Calculated properties

## InAlN2 (space group Pna2_1)
r²SCAN results
shear elastic modulus: 90 GPa
modulus of elasticity in tension: 230 GPa

## W7Mo (space group Im-3m), Be interstitial
r²SCAN results
binding energy (BE) of one additional Be atom: -4.23 eV
ΔV on adding one Be atom: 10.9 Å³
change in the cell's net magnetic moment due to a single beryllium interstitial: 0.00 Bohr magnetons

## PbTe3 (space group P4/mmm), compare: mixture
RPBE results
V_RPBE: 35.33 Å³ per atom
RPBE formation energy: -0.131 eV/atom

## inverse spinel nickel gallate (space group Imma), (001) slab
r2SCAN+U results
surface energy per unit area: 1.6 J m⁻²

## Mg2CrN3 (space group Cmc2_1)
r²SCAN results
density: 3.37 g/cm^3
decomposition energy (negative if stable): 26 meV per atom
cohesive energy Ec: 4.40 eV/atom

## CaLaN4 (space group P4/mmm)
r²SCAN results
atomic volume: 14 Å³ per atom

## ZnBe3Te4 (space group P-43m), Bi substituting for Zn
the study of a defect in HSE06 (with r2SCAN's lattice and size correction) results
depth of the defect donor level from the conduction band edge (HSE06 hybrid functional): 0.96 eV
defect acceptor charge transition level (CTL) relative to EV from the HSE06 hybrid functional: 2.10 eV
min(ET − EV, EC − ET) for the deepest defect level in HSE06: 0.96 eV

## Cu3Ga (space group Pm-3m)
r²SCAN results
atomic volume: 12 Å³ per atom

## W11Al4 (space group P-1), (1-12) slab
r²SCAN results
E_vac − EF: 4.9 eV

## Ag8ScGa7O16 (space group C2/m)
r2SCANh results
calculated band gap Eg: 2.0 eV

## Na8Li16In48N (space group Fmmm), non-spin-polarized
r²SCAN results
density: 5.56 g/cm^3
cohesive energy Ec: 2.35 eV/atom
Fermi-level density of states: 0.253 per eV per atom

## TaPd (space group P4/nmm), (001) slab
r²SCAN results
remark: on (001), nearest to Pd
energy barrier for dissociating gaseous H2 on the surface (r²SCAN): 0.3 eV
EFS(H2 dissociation, adjacent fragments, r²SCAN): -0.79 eV
transition-state (TS) energy for H2 splitting at the r2SCAN level: 0.30 eV